Formula & Symmetry & Case & Theory & Quadrupole coupling eQVzz/h of ⁶⁹Ga [MHz] & Net spin on the atom (in its Voronoi cell) [electrons] \\
\hline
wurtzite GaN & P63mc & Li on Ga's site next to interstitial F, charge -2, spin 1/2, about Cs symmetry, nucleus: Ga with 4 N at 1.88 to 1.97 Å, 1.88 Å from the atom with the most spin & r2SCAN on HSE06 geometries & 19.6 & -0.005 \\
β-Ga2O3 & C2/m & C on O's site next to Mg on Ga's site, charge +2, spin 1/2, on the O site with 3 Ga at a mean 1.91 Å and the Ga site with 6 O at a mean 2.00 Å, about C1 symmetry, nucleus: Ga with 5 O at 1.88 to 2.05 Å, 2.49 Å from the atom with the most spin & PBEsol on HSE06 geometries & 24.7 & 0.033 \\